Computed values

- Si(100)-(2×1), with one H on each dimer atom, gain peak (mostly the antisymmetric C-H stretch of CH3 bonded to C; the lower in wavenumber of 2 such) in the infrared difference spectrum (after less before, reacting groups only, field normal to the surface, 20 cm-1 line width) of the step Si-H* + Hf(MeCp)2Me(OMe) → Si-Hf(MeCp)2(OMe)* + CH4, 1.2 nm² cell: r2SCAN+rVV10 (remark: not checked against measurements; the product may have lower forms) IR band strength gained per cell, quoted for a single line with the same peak height 2.6 km/mol
- polar orthorhombic (Pca21) HfO2 with N on 3.12% of the anion sites and compensating vacancies on 1.56% of the O sites, (001) film at 0% biaxial strain, Hf32O61N2 cell: PBEsol (remark: not checked against measurements) lattice constant a 5.224 Å, lattice parameter b 5.020 Å, unit-cell dimension along the c axis 5.060 Å
- Re on Mo's site beside O on Te's site in free-standing monolayer 2H-MoTe2: HSE06 (remark: a hybrid suits the metal reservoir poorly; a lower bound, as the guest's own compounds aren't counted; not checked against measurements) neutral formation energy E_form (Mo-rich, hcp Re reference for Re, gas-phase O2 reference for O) -0.50 eV, neutral formation energy E_form (Te-rich, hcp Re reference for Re, gas-phase O2 reference for O) -1.00 eV
- loss of one H atom from adsorbed NH3 to the Ru(0001) surface, leaving NH2* and H*, at a PF3 precoverage of 2.9 per nm², simulation cell of 1.02 nm² in the surface plane: rev-vdW-DF2 (remark: this method missed its lab check on clean surfaces' barriers; any barrier to entering the layer is left out) apparent activation energy relative to the gas-phase reactant -0.11 eV
- an O dangling bond (backed by two Al) near the interface of amorphous Al2O3 on monolayer MoS2, 1.6 Å into the amorphous Al2O3 from interface 1, total charge 0, reaction: O-H + H′2 → O-H′ + HH′: RPBE (remark: one path at one site in one model; an end point may not be fully relaxed; more than one step, with one saddle converged; not checked against measurements) TS energy vs. isolated neutral passivated site + H2(g) 1.71 eV
- gas-phase oxidative-addition pathway from RhH(PF3)3 + H2 to RhH3(PF3)3: ωB97M-V//ωB97X-D3(BJ) (remark: this method missed its lab check on activation energies; DFT didn't confirm the whole path) enthalpy change at 298 K from the separated reactants to the singlet activated complex of step 2 of 2 -30.3 kJ/mol
- gaseous Al(EtCp)Me, name: (ethylcyclopentadienyl)(methyl)aluminium: binary-encounter-Bethe (BEB) theory on G0W0 levels//ωB97X-D3(BJ) (remark: this method missed its lab check) peak electron-impact total ionization cross section (TICS) 24.9 Å²
- tetragonal TiSrO3 in I4/mcm, Ru on the Ti site (Ru(Ti)), charge 0, spin 1, about C1 symmetry, nucleus: Sr with 12 O at 2.65 to 2.87 Å, 3.39 Å from the atom with the most spin: HSE06 (remark: some of the distortion may be the host's own; the isotropic part lacks core polarization) a_iso(⁸⁷Sr) -0.34 MHz, axial hyperfine constant b(⁸⁷Sr) (with A∥ = a + 2b) -0.11 MHz
- α-cristobalite SiO2(101) with single silanols (one OH per surface Si) at 4.9 per nm², reaction O-H* + V(NEtMe)4 → O-V(NEtMe)3* + HNEtMe (first ligand exchange), 1.63 nm² slab cell: ωB97M-V//r2SCAN+rVV10 (remark: r2SCAN+rVV10 missed its lab check on barriers; a barrierless path may exist; a higher saddle may lie on the way; other bonds change too; the saddle covers only a later part of the step) ΔE‡_overall, largest rise from any state to a subsequent one, desorption step included 0.74 eV
- β-Ga2O3, Hf-Mg pair (Hf(Ga)–Mg(Ga)), charge +1, spin 1/2, on the Ga site with 6 O at a mean 2.00 Å and the Ga site with 6 O at a mean 2.00 Å, about C1 symmetry, nucleus: O with 2 Ga at 1.81 to 1.82 Å and 1 Mg at 1.98 Å, 2.89 Å from the atom with the most spin: r2SCAN on HSE06 geometries quadrupolar coupling constant χ of oxygen-17 4.97 MHz, integrated spin magnetization in the atom's Voronoi volume 0.056 electrons
- the reaction CH2CHCH(CH2)O* + O* → CH2CCH(CH2)O* + OH* on Rh(100): rev-vdW-DF2 breaking C-H bond distance at the TS 1.52 Å, TS H···O distance (bond formation) 1.15 Å, imaginary frequency of the transition state (magnitude, rigid slab) 1134 cm⁻¹, net QTAIM charge on the adsorbate in the transition state -1.22 e, zero-point energy correction to the forward activation energy -0.16 eV
- antiparallel two-layer stack with ZrS2 below, MgCl2 above and atomic planes ordered AbC AcB from the bottom up, stacking order: bottom → top, anions: uppercase, in-plane lattices: strained to match: LDA (remark: not checked against measurements) VBM relative to the vacuum level above -6.352 eV, conduction band minimum relative to the top vacuum level -5.466 eV